DFT results

compound & system & theory & remark & result \\
\hline
V_O–Cl complex near the interface of SiO2 with Si(001), model 2 & depth in Si = 0.8 Å, relative to interface 1 & r2SCAN & one site in one model; the passivant doesn't stay bonded at the defect; its rebonding leaves an atom further out short of a bond; its depth differs with its charge; not checked against measurements & binding energy (positive if bound) relative to a free Cl atom (charge 0 before and after) 1.80 eV \\
O-deficient site (V_O) with added Cl close to the a-HfO2/a-InGaZnO4 interface & in the amorphous HfO2, 5.7 Å away from interface 1 & r2SCAN & one site in one model; a lower structure may be missing; the defect moves or rebonds away from this site; includes a wider rearrangement of the stack; not checked against measurements & binding energy (positive if bound) relative to a free Cl atom (charge +2 before and after) 1.13 eV \\